With PBEsol, we obtain for Na₂TiTeO₆(11-20) (space group #148) (slab thickness = 8.1 Å) an ionization potential of 6.72 eV.
Calculations on Zn(As) in Cu₃AsS₄ (space group #215) (1 out of 8) with optB88-vdW yield a density of states within about 0.4 eV of the Fermi level of 0.414 states/eV per atom.
With r2SCAN+SOC, we obtain for neutral V(Hf) (site 6 of 6) in Hf₆TiC₅N₂ (space group #8) (periodic cell with 42 atoms) a density of states within about 0.4 eV of the Fermi level of 0.155 states/eV per atom.
Calculations on SrGeV₂O₈ (space group #12) with r2SCAN yield a hole mass (harmonic mean over directions) of 1.891 m_e.
Calculations on Al(Zn) (4-fold site) in Sr-Pt-Zn-Ga compound Sr₂Pt₄Zn₃Ga (space group #21) (1 out of 9) with r2SCAN yield a substitution energy of -0.74 eV.
Calculations on the (100) surface of NbSiC2 (space group Pmn21) (7.9 Å film) with r2SCAN+D3(BJ)-ATM yield a surface energy of 2.12 J/m2.
Calculations on In(Sn) in NiAs-type SnCu (doped with 6.25% indium) with BEEF-vdW yield a density of states within about 0.4 eV of the Fermi level of 0.335 states/eV per atom.
With PBEsol, we obtain for Rb₂RuCl₄Br₂ (space group #139) a bulk modulus of 14 GPa.
Calculations on the (100) face of Ti-Mo-Ir compound Ti₄MoIr₃ (space group #139) (slab thickness = 8.8 Å) with HSE06 yield a density of states within about 0.2 eV of the Fermi level of 0.442 states/eV per atom.
With WC, we obtain for ramsdellite titanium dioxide(100) (space group #62) (slab thickness = 18.8 Å) an ionization potential of 7.89 eV. In experiments on TiO2 (anatase, I41/amd), the ionisation energy is 7.3 eV (valence band maximum relative to vacuum).
Calculations on the (110) face of La₅SnTe₄ (lanthanum tin telluride) (space group #87) (slab thickness = 14.4 Å) with r2SCAN+SOC yield a work function of 2.61 eV.
With r2SCAN, we obtain for Rh(Zr) in zirconium germanate (ZrGeO₄) (space group #88) (1 out of 8) a lattice constant a of 4.862 Å, a lattice constant c of 10.63 Å and a change in volume per atom of -0.095 %.
With LDA, we obtain for NbTe₃ (niobium telluride) (space group #63) a density of states within about 0.2 eV of the Fermi level of 0.445 states/eV per atom.
With HISS, we obtain for a slab cut parallel to the (110) plane of Pd-Zn-In compound Pd₈ZnIn₂ (~12 Å thick, indexed on the ordered crystal's axes) a calculated band gap of 0.00 eV.
With PBEsol, we obtain for Hf₈Zr₂C₇N (space group #6) (middle dopant–dopant configuration) (remark: doubtful) an interaction energy of the pair (negative for attraction) of 0.029 eV.
Calculations on the Ag-Cu compound Ag₄Cu (space group #63) with r2SCAN yield a formation energy of 0.06 eV/atom.
With HSE06, we obtain for Si(Ge) in GeBiTe₃ (space group #2) (1 out of 6) a calculated gap between filled and empty levels of 0.000 eV.
Calculations on the (010) face of tellurium (Te) (space group #19) (slab thickness = 12.7 Å) with PET-OMAD-S (machine-learned potential) yield a surface energy of 0.16 J/m2.
With SOGGA, we obtain for the (101) face of Ta-W-Mo compound Ta₃WMo₂ (space group #123) (slab thickness = 12.1 Å) a work function of 3.87 eV.
With r2SCAN, we obtain for neutral V(Ca) in Ca-Rh-Pt-Sn compound Ca₂Rh₃PtSn₄ (space group #115) (periodic cell with 30 atoms) a density of states within about 0.4 eV of the Fermi level of 0.529 states/eV per atom.
Calculations on neutral As(Ga) (next to 4 P) in Ga₆P₄SbAs (space group #21) (relative to the pure elements, supercell of 48 atoms) with HSE06 yield a formation energy of 2.74 eV.
Calculations on Al(Zn) in Ti₃Zn₂O (titanium zinc oxide) (space group #213) (1 out of 8) with PBEsol+DMFT yield a largest lasting moment of a d shell in the paramagnet of 0.289 μB and a largest instantaneous moment of a d shell of 1.661 μB.
With PBEsol, we obtain for Al(Ga) (14-fold site) in Ti-Nb-Ga compound Ti₄NbGa₃ (space group #139) (1 out of 12) a density of states within about 0.4 eV of the Fermi level of 0.593 states/eV per atom.
Calculations on neutral V(Ag) in Pt-Au-Ag compound PtAu₄Ag (space group #65) (periodic cell with 36 atoms) with PBEsol yield a density of states within about 0.4 eV of the Fermi level of 0.337 states/eV per atom.
Calculations on Se(Br) in NaCaClBr₂ (space group #63) (1 out of 12) with HSE06 yield a lattice constant a of 4.185 Å, a lattice constant b of 13.66 Å, a lattice constant c of 10.03 Å, a mean distance from the doped site to its 2 nearest neighbours of 2.957 Å and a change in volume per atom of 0.627 %.
Calculations on the (100) face of WSi (tungsten silicide) (space group #129) (slab thickness = 11.0 Å) with rev-vdW-DF2 yield a work function of 4.61 eV.
Calculations on the (010) face of Fe-Pd-Ni compound Fe₆PdNi₅ (space group #65) (slab thickness = 15.9 Å) with HSE06 yield a calculated band gap of 0.00 eV.
With r2SCAN, we obtain for Ti(In) (site 3 of 4) in In₄Ga₃N₇ (indium gallium nitride) (space group #8) (1 out of 12) a lattice constant a of 5.834 Å, a lattice constant b of 3.367 Å, a lattice constant c of 19.55 Å, a mean distance from the doped site to its 4 nearest neighbours of 1.929 Å and a change in volume per atom of -0.857 %.
Calculations on Mn₄Ir₂Co₄CuAuAl₄ (space group #121) with TASK yield a density of states within about 0.4 eV of the Fermi level of 0.323 states/eV per atom, a spin polarisation near the Fermi level of 10.52 % and a largest spin moment on one atom of 3.821 μB.
With LDA, we obtain for the (001) face of Y-Ni-In compound YNiIn₂ (space group #63) (slab thickness = 3.6 Å) (remark: doubtful: it includes the strain energy of another functional's geometry) a surface energy of 1.54 J/m2.
Calculations on a Bi substitutional on Al (site 4 of 7) in MoAl₄ (space group #8) (1/24 substitution) with vdW-DF2 yield a substitution energy of 1.72 eV.
Calculations on Ge2SeO3 (space group P21) with MACE-MPA-0 (machine-learned potential) yield a bulk modulus of 23 GPa.